First-principles data

Formula & Case & Theory & Remark & Result \\
\hline
Si(110), with one H on each top Si atom & reaction Si-H* + SiH4 → Si-SiH3* + H2, 1.25 nm² cell, gas at 10 Pa & transition-state theory on HSE06-D3(BJ)//r²SCAN+rVV10 & r2SCAN+rVV10 missed its lab check on sticking probabilities; a lower path may exist & Arrhenius activation energy of the surface reaction starting from the adsorbed state at 250 °C 2.48 eV; log k (base 10, k in s⁻¹) for the surface reaction from the adsorbed state at 250 °C -12.1; log10 of the reverse rate constant in s⁻¹ at 250 °C -15.0; log10 of the reactive uptake coefficient at 250 °C -24.6 \\
rutile TiO$_{2}$ with 1 Ti replaced by In and 1 by P in a supercell of 8 formula units & lowest-energy configuration found, relaxed to zero stress, space group Cm, parent rutile axes with a ≤ b & r²SCAN+rVV10 & not checked against measurements & unit-cell edge length a 4.618 angstrom; b-axis length 4.618 angstrom; c 2.951 angstrom; V/f.u. 31.45 Å^3; maximum deviation of the cell angles from 90° 2.2 ° \\
vitreous Ta$_{2}$O$_{5}$ & one H2O molecule, lowest-energy site in one cell, centered 2.45 Å from the nearest atom of the pristine glass, shortest contact H–O 1.88 Å & r²SCAN on r²SCAN+rVV10 geometries & not checked against measurements; a learned potential made the glass; for the intact gas, which may also react with the glass & incorporation energy relative to the isolated gas species (negative if bound) -0.69 eV \\
aqueous conversion of [Zn(NH3)2(OH)(H2O)2]⁺ (trigonal bipyramidal, singlet) to [Zn(NH3)2(OH)(H2O)]⁺ (tetrahedral, singlet) & atom balance closed with H2O(liq) & ωB97M-V/SMD//B3LYP-D4 with no outer waters & not checked against measurements & standard Gibbs energy change (ΔG°, 25 °C) -6.5 kJ mol⁻¹ \\